First-principles data

## Bi₅InMg₆ (010) in P1̄, No. 2, t_film = 6.5 Å
DFT (PBEsol) results
density of states within about 0.2 eV of the Fermi level: 0.347 states/eV per atom

## Al₅Ti₂Zr in C2/m, No. 12
hybrid DFT (HSE06) results
density of states within about 0.4 eV of the Fermi level: 0.373 states/eV per atom

## NbTa₄Ge in Amm2, No. 38
DFT (r2SCAN) results
computed band gap: 0.00 eV

## Ti3VCN3 in R3m
PET-OMAD-S (machine-learned potential) results
shear modulus (Hill average): 164.0 GPa
Young's modulus (Hill average): 410.9 GPa
elastic constant C11: 489.5 GPa
elastic constant C12: 155.9 GPa
elastic constant C13: 187.8 GPa
elastic constant C33: 454.0 GPa

## NiPd₂ in C2/m, No. 12
DFT (PBEsol) results
bulk modulus: 204 GPa

## zinc tin trioxide (ZnSnO₃) in R32, No. 155, neutral F interstitial, 40-site supercell, all Δμ = 0 relative to the elemental phases
DFT (PBEsol) results
formation energy: 0.84 eV

## MnAu2Sn6 in Immm
MACE-MPA-0 (machine-learned potential) results
remark: doubtful: it relaxed to a cell whose proportions differ from the given one's by over 8%; without LO-TO splitting
highest zone-center phonon: 168 cm⁻¹

## Al₂ScY₃N₆ in C2/m, No. 12
DFT (PBEsol) results
elastic Debye temperature: 653.2 K

## Ba4PoI4 in C2/m, S substituting for I (5-fold site), 1 in 12
DFT (PBEsol) results
substitution energy: -0.89 eV

## NiCrP in P6̄2m, No. 189, neutral missing P atom (3-fold site), periodic cell with 27 atoms
PBEsol+DMFT results
largest lasting moment of a d shell in the paramagnet: 2.147 μB
largest instantaneous moment of a d shell: 2.836 μB

## Ga₄BAs₄Sb (112̄0) in R3m, No. 160, t_film = 7.9 Å
DFT (r2SCAN) results
mean distance to the nearest neighbour: 2.341 Å
distance between the film's outermost nuclei: 7.338 Å
shortest distance between two atoms: 2.029 Å

## W₅As₄ in I4/m, No. 87
PET-MAD-S 1.6 (machine-learned potential) results
formation energy: -0.03 eV per atom